First-principles data

cubic ordered Ga$_{0.75}$Al$_{0.25}$P [P-43m, No. 215], La$_\text{Al}$, alloy with an ordered atomic arrangement | r2SCAN with HSE06 band edges | most positive thermodynamically stable charge state 1 e | lowest charge state that is stable 0.00 e
gas-phase dissociative electron attachment e⁻ + GaMe2(hmds) → GaMe(hmds) + CH3⁻, hmds: bis(trimethylsilyl)amido | B2GP-PLYP-D3(BJ)//ωB97X-D3(BJ) (remark: not checked against measurements) | thermodynamic threshold energy at 0 K 3.23 eV
slab model of the orthorhombic Pca21 Hf$_{0.5}$Zr$_{0.5}$O$_{2}$ (111) surface (free-standing, 6 cation layers), polar axis c, Hf and Zr in alternate planes, with 1 × (OH⁻ added on the positive face and H⁺ added on the negative face), doped with 1 Ge for Hf per 45 Å² cell, dopants in the outermost cation layer at the polarization's negative face | r2SCAN+rVV10 (remark: not checked against measurements; includes a lasting rearrangement of the host) | Ge solution energy with rutile GeO$_{2}$ as reactant and monoclinic HfO$_{2}$ as product 0.525 eV per Ge
MgF$_{2}$(110) surface, reaction Mg* + 2 F* + iPrOH(g) → Mg vacancy + MgF(OiPr)(g) + HF(g) at a top Mg atom (originally bonded to 5 F), periodic surface cell, 1.58 nm² in area | HSE06-D3(BJ)//r2SCAN+rVV10 (remark: r2SCAN+rVV10 missed its lab check on which materials etch) | ΔE$_{rxn}$ per atom removed (overall reaction) 6.57 eV